r2SCAN predicts that hexagonal SSb3Zr5 (space group #193) has an average on-site force constant of Zr of 134 N/m, an average on-site force constant of Sb of 149 N/m and an average on-site force constant of S of 159 N/m. r2SCAN+rVV10 gives TlGeS2 (space group Pnma) an average on-site force constant of Tl of 26 N/m, an average on-site force constant of Ge of 198 N/m and an average on-site force constant of S of 118 N/m. r2SCAN+rVV10 predicts that olivine-type Ca2S4Sn (at 300 kelvin) has a 50% thermal conductivity accumulation frequency at 100 nm grain size of 49 cm^-1 and a 90% thermal conductivity accumulation frequency at 100 nm grain size of 139 cm^-1. r2SCAN with spin–orbit coupling gives electrons as charge carriers in orthorhombic CsHO8P2Zn2 (space group #64) a maximum power factor divided by relaxation time at 300 K of 3.0 ×10¹⁰ W/(m K² s), a maximum power factor divided by relaxation time at 600 K of 8.2 ×10¹⁰ W/(m K² s) and a maximum power factor divided by relaxation time at 900 K of 14 ×10¹⁰ W/(m K² s). r2SCAN with spin–orbit coupling gives p-type conduction in malayaite (CaO5SiSn) a Seebeck coefficient (1e+18 cm⁻³ doping, 600 K) of 768 uV/K, a Seebeck coefficient (1e+19 cm⁻³ doping, 600 K) of 569 uV/K, a Seebeck coefficient (1e+20 cm⁻³ doping, 600 K) of 371 uV/K and a Seebeck coefficient (1e+21 cm⁻³ doping, 600 K) of 171 uV/K. r2SCAN gives cubic AgCr4GaSe8 (space group #216) a magnetization M of 0.86 Bohr magnetons per atom. r2SCAN gives orthorhombic Al4BaS7 (space group #31) a static dielectric constant κ of 12.8. r2SCAN with spin–orbit coupling gives holes in YAgS2 (space group P3m1) a maximum power factor divided by relaxation time at 300 K of 19 ×10¹⁰ W/(m K² s), a maximum power factor divided by relaxation time at 600 K of 44 ×10¹⁰ W/(m K² s) and a maximum power factor divided by relaxation time at 900 K of 73 ×10¹⁰ W/(m K² s).